First-principles data

Crystal & System & Method & Remark & hop distance over the barrier [Å] & max. net displacement of a matrix atom in the diffusion jump [Å] & Saddle-point energy of that single hop relative to its higher-energy endpoint (lower-precision settings) [eV] & ΔE‡ for that one hop from the deeper to the shallower site (coarser settings) [eV] \\
\hline
non-crystalline GeSe2 & one Kr atom, at the limiting aperture of a single model cell, centered 2.32 Å from the closest atom of the undeformed glass, with a nearest contact of 3.37 Å from diffusant Kr to network Se & r2SCAN+rVV10 & a learned potential made the glass & 7.0 & 0.6 & 0.86 & 1.05 \\
amorphous Na2Si2O5 & one Ar atom, at one cell's bottleneck, in a ring of 2 Na, 4 Si and 6 O atoms, centred 2.14 Å from the nearest atom of the undisturbed glass, closest contact Ar to O 2.58 Å & r2SCAN+rVV10 & a learned potential made the glass & 4.6 & 1.3 & 0.78 & 0.99 \\